DFT results

| compound | space group | theory | mean distance from the B site to its 4 nearest neighbours [Å] |
|---|---|---|---|
| As3BIn3Sb | Pm | r2SCAN | 2.316 |